Simulation summary

PBE0-D3(BJ)/SMD//B3LYP-D4 run on Si–N bond cleavage by F⁻ in the silicon nitride cluster model SiF3-N(SiH3)2 in aqueous solution, without additional explicit water molecules, etchant 1 mol L⁻¹, associative route (remark: this method missed its lab check; rough, as its top isn't a saddle; with so few waters the barrier may be far off; ωB97M-V's Si-N barriers are far below those from measured etch rates) finished: largest free energy barrier at 25 °C measured from the reactants or any preceding minimum = 161.8 kJ/mol, log₁₀(k_TST/s⁻¹) per bond (25 °C, [etchant] = 1 M) = -15.6
ωB97M-V/C-PCM//B3LYP-D4 run on aqueous reaction in which H2O2 combined with HCl oxidizes the silicon–silicon bond of SiH(SiH3)(OH)-SiH3 (a molecular model of silicon), 3 additional explicit water molecules, 1 M preassociated etchant, stepwise oxidation (remark: this method missed its lab check) finished: largest free energy barrier at 25 °C measured from the reactants or any preceding minimum = 96.0 kJ/mol, per-bond log10 TST rate (rate in s⁻¹) for 1 M preassociated etchant at T = 25 °C = -4.0
LC-ωPBE-D3(BJ)/SMD//B3LYP-D4 run on scission by HF(aq) with HCl(aq) of the Si–N bond in the Si(NH2)(OH)2-NH2 cluster model of SiN_x, associative route in 1 M pre-associated etchant with 3 extra explicit solvent waters, an alternative to the lowest-lying route located (remark: this method missed its lab check; ωB97M-V's Si-N barriers are far below those from measured etch rates) finished: largest free energy barrier at 25 °C measured from the reactants or any preceding minimum = 50.1 kJ/mol
LC-ωPBE-D3(BJ)/SMD//B3LYP-D4 run on HF2⁻-mediated Sn–O bond scission in the SnO2 model cluster Sn(OH)3-OSn(OH)3 in water, no further explicit solvent waters, etchant at 1 M, metal binds the new group first (remark: this method missed its lab check; the metal has fewer neighbors than in many solids, so may react far more easily than its film; the metal may hold too few waters; with so few waters the barrier may be far off; ωB97M-V's barriers on metals are below measured ones; forms with a further bridge, which can be much lower, were left out) finished: largest free energy barrier at 25 °C measured from the reactants or any preceding minimum = 49.2 kJ/mol, log₁₀(k_TST/s⁻¹) per bond (25 °C, [etchant] = 1 M) = 4.2
LC-ωPBE-D3(BJ)/SMD//B3LYP-D4 run on oxidation by aqueous ClO⁻ of the Ge–Ge bond in germanium modeled as a GeH2(OH)–GeH3 cluster, extra explicit H2O: 3, etchant: 1 mol/L, reaction type: multistep oxidation (remark: this method missed its lab check; only the oxidant's O transfer was searched, and its Cl transfer may be much faster; ωB97M-V's barriers for Ge and SiGe are far above those from measured etch rates) finished: largest free energy barrier at 25 °C measured from the reactants or any preceding minimum = 123.3 kJ/mol, log₁₀(k_TST/s⁻¹) per bond (25 °C, [etchant] = 1 M) = -8.8
DLPNO-CCSD(T)/CBS//B3LYP-D4 plus ωB97M-V/SMD solvation run on the aqueous cleavage of the Si-Br bond of Si(SiH3)3-Br (a cluster model of silicon after a halogen's etch) by OH⁻, 1 further explicit water, etchant at 1 mol/L, direct path with no adduct (remark: this method missed its lab check; rough, as its top isn't a saddle; with so few waters the barrier may be far off) finished: largest free energy barrier at 25 °C measured from the reactants or any preceding minimum = 32.9 kJ/mol, log₁₀(k_TST/s⁻¹) per bond (25 °C, [etchant] = 1 M) = 7.0